Simulation summary

Crystal & Space group & Case & Theory & Remark & Result \\
\hline
rhombohedral Ga$_2$Hf$_5$N$_3$ & R$\bar{3}$m, No. 166 & neutral missing nitrogen atom (V$_{N}$) & r²SCAN & - & net moment change per monovacancy (ΔM$_{vac}$) 0.00 Bohr magnetons \\
orthorhombic CaAg$_2$ & Imma, No. 74 & - & r²SCAN & - & magnetic moment 0.00 μB per atom \\
orthorhombic YGaN$_2$ & Pna2$_1$, No. 33 & - & HSE & - & theoretical direct band gap 3.61 eV; theoretical SOC-corrected band gap 3.61 eV; mass density 5.43 g/cm³; ΔE vs. competing phases 177 meV per atom \\
LaIrGe & I41md & - & r²SCAN & - & E$_{form}$ -0.94 eV atom⁻¹ \\
orthorhombic YAlGeO$_5$ & Pbam, No. 55 & - & r²SCAN & - & rigidity modulus 107 GPa; Young modulus 273 GPa \\
monoclinic Sm$_2$Fe$_{15}$Co$_2$ & Cm, No. 8 & - & r²SCAN & - & mass density 7.95 g/cm³; ΔE vs. competing phases 49 meV per atom; total density of states (TDOS) at E$_F$ 0.53 per eV per atom \\
rhombohedral ordered NiSn$_{0.875}$Si$_{0.125}$B$_2$O$_6$ & R$\bar{3}$, No. 148 & - & r2SCAN+U & - & bulk elastic modulus 178 GPa \\
NbSi & Cmcm & - & GGA-PBEsol & - & mass density 6.64 g/cm³; total density of states (TDOS) at E$_F$ 0.56 per eV per atom \\
MgOsO4 & Cmmm & - & r2SCAN, with faces that a learned potential relaxed and DFT didn't & - & formation energy of a 5 nm nanoparticle from MLIP-relaxed slabs (no DFT relaxation) -1.630 eV atom⁻¹ \\
hexagonal YPdZn & P$\bar{6}$2m, No. 189 & - & r²SCAN & - & magnetic moment 0.00 μB per atom \\
NaNdPt4 & F-43m & - & RPBE & −0.68 eV on another face & adsorption energy of OH calculated with the RPBE functional -1.01 eV \\
cubic TiRh$_2$Cu & Fm$\bar{3}$m, No. 225 & - & r2SCAN+rVV10 & - & cell volume per atom 13.4 Å³/atom \\